formula & case & method & remark & quadrupole coupling C_Q of ¹⁷O [MHz] & field-gradient asymmetry η \\
\hline
low-density amorphous structure of InGaZnO$_{4}$ at 5.53 grams per cubic centimetre & O atom (bonded to 1 In, 1 Ga and 1 Zn; 3.11 Å from the defect) at an O vacancy holding two H (charge 0; as two H on metals; the missing O was bonded to 1 In and 2 Ga; nearest metals Ga at 1.6 Å, In at 2.2 Å, Ga at 2.5 Å, Zn at 2.9 Å and Ga at 3.6 Å) & r2SCAN & such values missed their lab check; a learned potential made the glass & -4.22 & 0.83 \\